DFT results

At the r2SCAN+D3(BJ) level, the neutral sulfur self-interstitial (S(i)) in Hf3ZrS7Te [Pm] (cell size N_atoms = 24) shows a max. displacement of host atoms of 1.075 Å.
At the PBEsol level, a neutral interstitial carbon atom (C(i)) in HfCr3Ge2 [P6_3/mmc] (cell size N_atoms = 36) (remark: doubtful) shows a max. displacement of host atoms of 0.391 Å.
According to r²SCAN, a neutral platinum monovacancy (V(Pt)) (9-fold site) in Ca3Pt4Si2 [C2/m] (cell size N_atoms = 27) has a max. displacement of host atoms of 0.270 Å.
According to r²SCAN, the neutral cadmium self-interstitial (Cd(i)) in Cd5SeTe4 [I-4m2] (cell size N_atoms = 30) has a max. displacement of host atoms of 0.128 Å.